DFT results

We ran PBEsol+D3 on trigonal BaSr2Bi2 (P-3m1) (remark: doubtful: it relaxed to a cell whose proportions differ from the given one's by over 8%) and found that its lowest optical phonon at the zone centre (negative if imaginary) is 55.28 cm⁻¹.

We ran r²SCAN+D3(BJ) on trigonal NiSe2 (P-3m1) and found that its lowest optical phonon at the zone centre (negative if imaginary) is 137.9 cm⁻¹.

When scheelite-type SrWO4 is calculated with MACE-MPA-0 (machine-learned potential), the volume is 15.4 Å³/atom.

When tetragonal In2AlN3 (I-4m2) (+1.5% biaxial strain in the (001) plane, other dimensions held) is calculated with WC, the computed band gap is 0.48 eV.

We ran rMS-RPBEl on orthorhombic OsB2 (-2% biaxial strain in the (001) plane) and found that its density of states within about 0.2 eV of the Fermi level is 0.192 states/eV per atom, its energy relative to the unstrained cell is 16.96 meV/atom and its mean in-plane stress, positive in tension is -15.33 GPa.

We ran PET-OMat-S (machine-learned potential) on tetragonal CsRbCa2P2 (P4mm) and found that its formation energy is -0.80 eV/atom.

We ran PBEsol+D3 on rhombohedral Sr2AsCl (R-3m) (+1% biaxial strain in the (0001) plane) and found that its volume is 29.8 Å³/atom.

We ran r2SCAN on triclinic Au2HPS4 (P1) and found that its hole mass (harmonic mean over directions) is 1.315 m_e, its shear modulus (Hill average) is 4.76 GPa, its Young's modulus (Hill average) is 11.48 GPa, its Poisson's ratio (Hill average) is 0.207 and its longitudinal speed of sound in a polycrystal is 1.640 km/s.

When open-framework Si (Si24) (+3.38% shear strain between [010] and [001]) is calculated with SevenNet-0 (machine-learned potential), the energy relative to the unstrained cell is 1.688 meV/atom and the shear stress is 0.726 GPa.

We ran HSE06 on ScNbMoGa (P4mm) (+1% biaxial strain in the (110) plane, other dimensions held) and found that its lowest optical phonon at the zone centre (negative if imaginary) is 87.67 cm⁻¹.

We ran rev-vdW-DF2 on monoclinic Hf3FeCo2Pt6 (C2/m) and found that its density of states within about 0.4 eV of the Fermi level is 0.630 states/eV per atom, its spin polarisation near the Fermi level is -68.20 % and its largest spin moment on one atom is 2.211 μB.

We ran r2SCAN on InGaAlN3 (P3m1) (-1% uniaxial strain along [0001]) and found that its volume is 12.4 Å³/atom.

We ran MACE-MPA-0 (machine-learned potential) on trigonal Ta2W7 (P-3m1) (remark: without LO-TO splitting) and found that its highest zone-center phonon is 194 cm-1.

We ran r2SCAN on In2Al5As4Sb3 (R3m) and found that its volume is 27.1 Å³/atom.

When trigonal Pb3Mg3Se5Te (P3m1) is calculated with HSE06, the volume is 33.7 Å³/atom.

We ran PBE0 on orthorhombic ordered MgTe0.5Se0.5 (Pmc21) and found that its computed band gap is 3.74 eV.

We ran r2SCAN on RbK3AuICl2 (Pm) and found that its mean electronic relative permittivity is 2.753 and its long-wavelength refractive index (mean over directions) is 1.659.

We ran PBEsol on tetragonal HfZrInAl (P4mm) and found that its resistivity times mean free path, ρλ (mean over directions) is 10.93 10⁻¹⁶ Ω m², its resistivity times mean free path, ρλ (in the basal plane) is 8.369 10⁻¹⁶ Ω m², its resistivity times mean free path, ρλ (along c) is 28.14 10⁻¹⁶ Ω m², its Poisson's ratio (Hill average) is 0.277, its longitudinal speed of sound in a polycrystal is 4.637 km/s and its transverse speed of sound in a polycrystal is 2.577 km/s.

When trigonal RaSr2Se3 (P-3m1) (+2% biaxial strain in the (11-20) plane) is calculated with r²SCAN+D3(BJ)-ATM, the volume is 34.2 Å³/atom.

We ran LDA on cubic PbSe2 (Pa-3) (-1.2% biaxial strain in the (111) plane) and found that its energy relative to the unstrained cell is 0.611 meV/atom and its mean in-plane stress, positive in tension is -0.272 GPa.

We ran PBEsol on trigonal CdZn3Se3Te (P3m1) and found that its computed band gap is 0.00 eV.

When monoclinic Pb2Ti3O8 (C2/m) (+1.5% biaxial strain in the (010) plane) is calculated with r2SCAN, the volume is 14.2 Å³/atom.

We ran PBEsol on Ba (Im-3m) and found that its density of states within about 0.2 eV of the Fermi level is 1.290 states/eV per atom, its mean Fermi velocity is 3.777 10⁵ m/s, its Drude plasma energy (mean over directions) is 3.046 eV and its resistivity times mean free path, ρλ (mean over directions) is 22.60 10⁻¹⁶ Ω m².

We ran B3LYP on rhombohedral PbGe4SSe4 (R3m) (remark: doubtful) and found that its computed band gap is 0.80 eV.